DFT results

bare RuAl(110), Si atom (in BrSi; bonded to Br, and to 2 Ru of the surface) of reacted SiBr4 (split into BrSi (on Ru), 2 × Br (on Al and Ru) and Br (on Ru)), coverage 1.00 per nm² by RPBE ΔSCF on r²SCAN+rVV10 geometries (remark: its lab check passed, but had no case like this; other products may be lower) -> Si 2p3/2 XPS peak position on a Fermi-referenced binding-energy scale calibrated with one measured line 99.70 eV
wurtzite ZnO, P$_\text{Zn}$ center, charge +3, C3v symmetry, local vibrational mode: the 3rd highest of 3 found about its light atoms, mostly of atoms other than the defect's P by PBEsol at r²SCAN's lattice (remark: its lab check passed, but had no case like this; further local modes may be missing) -> harmonic vibrational wavenumber 830 cm-1
SiCl$_{3}$/α-cristobalite SiO$_{2}$(101), single-silanol density 4.9 nm⁻², non-dissociative adsorption, θ = 0.61 nm⁻² by rev-vdW-DF2//r²SCAN+rVV10 (remark: the same calculation in r2SCAN+rVV10 missed its lab check) -> E$_{ad}$ (negative values indicate attraction to the surface) -0.41 eV
amorphous indium gallium zinc oxide with an atomic ratio of In:Ga:Zn = 1:1:4, In atom (neighbours O at 2.01, 2.08, 2.10 and 2.24 Å; nearest metal Zn at 3.12 Å; 2.66 Å from the defect) at an O vacancy (charge +2; the missing O was bonded to 1 In, 1 Ga and 2 Zn; nearest metals Ga at 2.0 Å, Zn at 2.1 Å, Zn at 2.6 Å, In at 2.7 Å and Zn at 3.2 Å) by r²SCAN ΔSCF (remark: not checked against measurements; a learned potential made the glass; includes a lasting rearrangement of the glass; without the cell's charged background, about 0.2 eV higher per unit of positive charge) -> In 3d BE shift vs. mean In BE of the defect-free film 0.39 eV
a free-standing (-111) film of 3 cation layers cut from monoclinic (P21/c) ZrO2, with 4 × (O replaced by 2 F) on each face per 44 Å² cell by r²SCAN+rVV10 (remark: the same calculation in HSE06 missed its lab check; the k-mesh can miss a band edge) -> depth of the bulk valence band maximum below the average of the two surface vacuum levels 9.68 eV
Co native oxide surface model: wurtzite CoO(0001), 5.7 OH/nm², all bridging, reaction O-H* + Hf(NMe2)4 → O-Hf(NMe2)3* + HNMe2 (Hf(NMe2)4 = tetrakis(dimethylamido)hafnium) at a full inhibitor layer of aniline (bound by aniline + OH* → C6H6N* + H2O; 3.6 per nm²), less one molecule per cell,, cell footprint 1.40 nm², gas pressure set to 10 Pa by transition-state theory on optB88-vdW//r²SCAN+rVV10 (remark: not checked against measurements; other bonds change too; the reference layer relaxed to a lower form; this method nearly closes the oxide's gap; with estimated vibrations) -> log₁₀ of the net reaction rate per surface site (s⁻¹) at 150 °C, side reactions ignored -2.2, log₁₀ of the net reaction rate per surface site (s⁻¹) at 250 °C, side reactions ignored -2.8, log₁₀ of the net reaction rate per surface site (s⁻¹) at 350 °C, side reactions ignored -3.2
gas-phase reaction GaMe2(NH2) → GaMe(NH2) + Me by ωB97M-V//PBE0-D3(BJ) (remark: not checked against measurements) -> BDE at 298 K 322.6 kJ/mol, Gibbs free energy of reaction at 298 K and 1 bar 275 kJ/mol, Gibbs free energy of reaction at 500 K and 1 bar 242 kJ/mol, Gibbs free energy of reaction at 700 K and 1 bar 208 kJ/mol
Ru (P6$_{3}$/mmc), H trapped at a vacancy, H at a site neighboring 3 Ru by RPBE on rescaled r²SCAN geometries -> E$_{b}$ of interstitial H to the vacancy (no ZPE, E$_{b}$ > 0 for attraction) 0.44 eV, trapping energy of interstitial hydrogen at the vacancy (positive if trapping is favourable, including r2SCAN zero-point energy) 0.45 eV